DFT results

Q: What does optB86b-vdW give for HgMn3S3Te (Pmm2) (same cell size and shape as Mg3HgS3Te)?
A: The DOS within ~0.2 eV of E_F is 0.235 states/eV per atom, the spin polarisation of the electronic states near the Fermi level is -38.69 % and the maximum local spin moment is 4.363 μB.

Q: What does TM give for AlIr2Si (Fm-3m)?
A: The formation energy is -0.61 eV/atom.

Q: What does r2SCAN+rVV10 give for VRhCo4 (F-43m) (remark: doubtful)?
A: The formation energy is -0.09 eV/atom.

Q: What does MACE-MPA-0 (machine-learned potential) give for GeAlGaO4 (Cc)?
A: The volume per atom is 15.1 Å³/atom.